Computed values

InGe3P (Imm2) | r²SCAN with the gap of HSE06, with independent particles | film's extinction coefficient k at 365 nm 1.66 | film's refractive index n at 365 nm 3.89
Sc4MgRu3 (Im-3m) | r²SCAN, with independent particles | film's extinction coefficient k at 365 nm 2.94 | film's refractive index n at 365 nm 2.92
Nb8V2Tc4O7 (P4/mmm) | r²SCAN, with independent particles | film's extinction coefficient k at 365 nm 3.08 | film's refractive index n at 365 nm 2.98
Nb11VO12 (I4/mmm) | r²SCAN+U, with independent particles | film's extinction coefficient k at 365 nm 2.38 | film's refractive index n at 365 nm 1.85
inverse perovskite Ca3SnO | r²SCAN with the gap of HSE06, with independent particles | film's extinction coefficient k at 365 nm 1.69 | film's refractive index n at 365 nm 3.18
hexagonal ReB2 (P6_3/mmc) | r²SCAN, with independent particles | film's extinction coefficient k at 365 nm 1.82 | film's refractive index n at 365 nm 3.07
Pr4W8Si8C3 (P4/mmm) | r²SCAN, with independent particles | film's extinction coefficient k at 365 nm 2.44 | film's refractive index n at 365 nm 3.28
Ag3Pb2Si3P6 (I-43m) | r²SCAN with the gap of HSE06, with independent particles | film's extinction coefficient k at 365 nm 2.69 | film's refractive index n at 365 nm 3.93